| crystal | symmetry | system | functional | remark | result |
|---|---|---|---|---|---|
| zinc-blende-type ZnO alloyed with Be at a cation fraction of 50% | - | unstressed, disorder represented by a single Zn24Be24O48 quasirandom cell | HSE06 on r2SCAN+rVV10 geometries | not checked against measurements | valence band edge relative to the wurtzite VBM, with levels aligned at the anions -0.01 eV; conduction-band offset relative to the wurtzite phase, aligned at the anions -0.11 eV |
| the aqueous reaction Si(OH)(CH3)2(OSiH3) + H3PO4 → Si(OH)(CH3)2(OP(O)(OH)2) + SiH3(OH) | - | undissociated molecules at 1 mol/L in pure water, no explicit solvent | ωB97M-V/SMD//B3LYP-D4 | checked against only a few measurements | change in Gibbs energy on reaction at 25 °C 4.8 kJ/mol; electronic energy of reaction -1.6 kJ/mol |
| Si0.5Ge0.5(100)-(2×1) with one H per dimer atom, after adsorption of 1.6 HF per nm² | - | 1.23 nm² slab cell | r2SCAN+rVV10 | a rebuilt layer, which a real surface needn't reach; one random arrangement of the alloy; this method missed its lab check on level shifts | highest occupied energy level in the top half of the slab with respect to vacuum -5.21 eV; local LUMO energy in the slab's upper half (vacuum level as zero) -3.71 eV |
| the gas-phase insertion Pt(CH3)2(cod) + SiH2 → Pt(SiH2CH3)(CH3)(cod) | - | cod: 1,5-cyclooctadiene | ωB97X-D3(BJ) | - | d(Pt-C) for the reacting bond of reactant 1 2.06 angstrom; Pt–C Mayer bond order in the first reactant (reacting bond) 0.93; Hirshfeld partial charge on the Pt atom of the first reactant 0.36 e |
| gaseous YH3 | - | name: yttrium trihydride | ωB97X-D3(BJ) | - | ZPE 0.350 eV |
| TiN(111), with a full layer of O in the places of the next N, and H on one O in three | - | surface Ti atom (bonded to 3 O, and to O and C of the adsorbate; 0.7 Å above the adsorbate-free surface's top heavy atom) beside intact adsorbed hexafluoroacetylacetone (enol), coverage 1.08 per nm² | RPBE ΔSCF on r2SCAN+rVV10 geometries | its lab check passed, but had no case like this; an idealized termination; its calibration, in a metal, may not carry over; a bond of the surface opens | BE(Ti 2p3/2) relative to the Fermi edge with single-line experimental calibration 455.45 eV |
| Si2N2O | Cmc21 | Cu on Si's site, charge -1, spin 1, about C1 symmetry, nucleus: N with 2 Si at 1.68 to 1.69 Å and 1 Cu at 1.91 Å, 1.91 Å from the atom with the most spin | PBEsol on HSE06 geometries | - | ¹⁴N Fermi contact hyperfine constant 19.7 MHz; nitrogen-14 anisotropic hyperfine parameter (A∥ − a)/2 5.16 MHz; ¹⁴N nuclear quadrupole coupling constant -2.48 MHz; N↑ − N↓ in the atom's Voronoi cell 0.225 electrons |
| adsorbed layer of N,N'-dimethylacetamidinate (Me-amd) ligands on rhodium (111) | - | 1.57 nm² cell, Me-amd: N,N'-dimethylacetamidinate | r2SCAN+rVV10//rev-vdW-DF2 | not checked against measurements; the slab's lower magnetic state isn't used | average formation energy per adsorbate at a coverage of 0.6 nm⁻², relative to gas-phase CH4, NH3 and H2 3.26 eV; average formation energy per adsorbate at a coverage of 1.3 nm⁻², relative to gas-phase CH4, NH3 and H2 3.31 eV; average formation energy per adsorbate at a coverage of 1.9 nm⁻², relative to gas-phase CH4, NH3 and H2 3.34 eV; average formation energy per adsorbate at a coverage of 2.5 nm⁻², relative to gas-phase CH4, NH3 and H2 3.38 eV; average formation energy per adsorbate at a coverage of 3.2 nm⁻², relative to gas-phase CH4, NH3 and H2 3.50 eV; average formation energy per adsorbate at a coverage of 3.8 nm⁻², relative to gas-phase CH4, NH3 and H2 3.73 eV |
| amorphous In2O3 | - | In atom (bonded to 6 O at 2.06 to 2.52 Å), quenched sample no. 4, free of defects | r2SCAN with semicore states | such values missed their lab check, which had only other elements; a learned potential made the glass | C_Q (e²qQ/h) of ¹¹⁵In -201 MHz |
| pristine RuAl (110) facet | - | F atom (in CF; bonded to C) of reacted CF3 (split into CF (on Ru) and 2 × F (on Al and Ru)), at a coverage of 1.00/nm² | r2SCAN ΔSCF on r2SCAN+rVV10 geometries | its lab check passed, but had no case like this; other products may be lower | BE(F 1s) relative to the Fermi edge with single-line experimental calibration 687.75 eV |
| neutral Na atom interacting with a neutral Ge atom in vacuum | - | lowest state found, referenced to the free atoms | scalar-relativistic LDA | not checked against measurements | interaction energy at a separation of 0.15 Å 11659.4 eV; interaction energy at a separation of 0.2 Å 6727.4 eV; interaction energy at a separation of 0.25 Å 4284.4 eV; interaction energy at a separation of 0.3 Å 2806.0 eV; interaction energy at a separation of 0.35 Å 1900.0 eV; interaction energy at a separation of 0.4 Å 1327.1 eV |
| gas-phase ligand exchange Ir(EtCp)(chd) + AlH3 → IrH(chd) + AlH2(EtCp) | - | chd: 1,3-cyclohexadiene | ωB97X-D3(BJ) | - | TS entropy at 298 K and 1 bar relative to separated reactants (singlet pathway, step 1 of 2) -154.9 J/(mol K); ΔZPE‡ relative to separated reactants (singlet path, step 1 of 2) 5.4 kJ/mol |